{"compound": "Ag2HgSnS2Se2", "space_group": "Fmm2, orthorhombic", "system": "+1.2% biaxial strain in the (001) plane", "method": "PBEsol", "remark": "without LO-TO splitting", "highest phonon wavenumber at q = 0 (without LO–TO splitting) [cm^-1]": 301}
{"compound": "RhNiHg2", "space_group": "P4/mmm, tetragonal", "system": "on the lattice of RhNiZn2", "method": "MACE-MPA-0 (machine-learned potential)", "remark": "without LO-TO splitting", "highest phonon wavenumber at q = 0 (without LO–TO splitting) [cm^-1]": 325}
{"compound": "cuprite Cu2O", "system": "at 2 GPa", "method": "r²SCAN", "remark": "without LO-TO splitting", "highest phonon wavenumber at q = 0 (without LO–TO splitting) [cm^-1]": 662, "experimental value": "Cu2O (Pn-3m) at ambient pressure: highest zone-centre phonon = 79 meV, or 637 cm⁻¹ (Γ4- (Γ15-) mode)"}
{"compound": "Sr2CdCu", "space_group": "R3m, rhombohedral", "method": "MACE-MPA-0 (machine-learned potential)", "remark": "without LO-TO splitting", "highest phonon wavenumber at q = 0 (without LO–TO splitting) [cm^-1]": 140}
{"compound": "BaZrS3", "space_group": "R-3c", "method": "PBEsol", "remark": "without LO-TO splitting", "highest phonon wavenumber at q = 0 (without LO–TO splitting) [cm^-1]": 433}
{"compound": "Rh2ZnGe", "space_group": "P4/mmm, tetragonal", "method": "BEEF-vdW", "remark": "without LO-TO splitting", "highest phonon wavenumber at q = 0 (without LO–TO splitting) [cm^-1]": 220}
{"compound": "YCrF6", "space_group": "R-3, rhombohedral", "system": "-4.5% biaxial strain in the (0001) plane, other dimensions held", "method": "PET-OMat-S (machine-learned potential)", "remark": "without LO-TO splitting", "highest phonon wavenumber at q = 0 (without LO–TO splitting) [cm^-1]": 599}
{"compound": "Cd4SSe3", "space_group": "R3m", "system": "+2% biaxial strain in the (0001) plane", "method": "LDA", "remark": "without LO-TO splitting", "highest phonon wavenumber at q = 0 (without LO–TO splitting) [cm^-1]": 275}